At the r²SCAN level, HfTiNi2Ge4 (No. 99) shows an abs(m_spin) on Ti (SOC) of 0.19 μ_B, an abs(m_spin) on Ni (SOC) of 0.45 μ_B and a total spin mag. moment incl. SO coupling of 1.17 μB per formula unit.

At the r²SCAN level, MnCo2AuN (No. 123) shows an abs(m_spin) on Mn (SOC) of 3.20 μ_B, an abs(m_spin) on Co (SOC) of 1.62 μ_B and a total spin mag. moment incl. SO coupling of 6.91 μB per formula unit.

According to r²SCAN, PbGd2F8 (C2/m) has an abs(m_spin) on Gd (SOC) of 6.84 μ_B.

At the r²SCAN+rVV10 level, Rb3Pu3SbSe8 (No. 166) shows an abs(m_spin) on Pu (SOC) of 4.43 μ_B and a total spin mag. moment incl. SO coupling of 13.57 μB per formula unit.

At the r²SCAN level, NiSbF (No. 59) shows an abs(m_spin) on Ni (SOC) of 0.32 μ_B and a total spin mag. moment incl. SO coupling of 0.27 μB per formula unit.

According to r²SCAN, CaBe2Ge2-type UCo2P2 has an abs(m_spin) on U (SOC) of 1.72 μ_B.

At the r²SCAN level, RbPuF5 (No. 15) shows an abs(m_spin) on Pu (SOC) of 3.30 μ_B and a total spin mag. moment incl. SO coupling of 3.85 μB per formula unit.

At the r²SCAN level, C15 PuRh2 shows an abs(m_spin) on Pu (SOC) of 4.62 μ_B, an abs(m_spin) on Rh (SOC) of 0.22 μ_B and a total spin mag. moment incl. SO coupling of 4.65 μB per formula unit.

According to r²SCAN, TaVNi14 (No. 123) has an abs(m_spin) on V (SOC) of 0.51 μ_B and a total spin mag. moment incl. SO coupling of 4.56 μB per formula unit.

According to r²SCAN+rVV10, CrW2Se4S2 (No. 7) has an abs(m_spin) on Cr (SOC) of 1.94 μ_B.

At the r²SCAN+U level, Cs2MnW3O12 (No. 166) shows an abs(m_spin) on Mn (SOC) of 2.53 μ_B and a total spin mag. moment incl. SO coupling of 3.00 μB per formula unit.

According to r²SCAN, Ni5Pt (No. 65) has an abs(m_spin) on Ni (SOC) of 0.85 μ_B, an abs(m_spin) on Pt (SOC) of 0.34 μ_B and a total spin mag. moment incl. SO coupling of 4.25 μB per formula unit.

At the r²SCAN+U+rVV10 level, Cs2CuHgBr6 (I4/mmm) shows an abs(m_spin) on Cu (SOC) of 0.41 μ_B.

At the r²SCAN level, AcRhF7 (P21) shows an abs(m_spin) on Rh (SOC) of 0.56 μ_B.

According to r²SCAN+U, Cs2KPuCl6 (No. 14) has an abs(m_spin) on Pu (SOC) of 4.55 μ_B and a total spin mag. moment incl. SO coupling of 4.85 μB per formula unit.

According to r²SCAN, EuPaN2 (No. 166) has an abs(m_spin) on Eu (SOC) of 6.68 μ_B.